First-principles data

| compound | space group | case | theory | remark | isotropic ²⁷Al hyperfine coupling a [MHz] | axial ²⁷Al hyperfine coupling b (A∥ = a + 2b) [MHz] |
|---|---|---|---|---|---|---|
| alpha-Al2O3 | R-3c | Co on Al's site, charge -1, spin 3/2, about C3 symmetry, nucleus: Al with 6 O at 1.81 to 1.99 Å, 3.18 Å from the atom with the most spin, mean of 3 alike | r2SCAN on HSE06 geometries | the isotropic part lacks core polarization | -0.26 | 0.58 |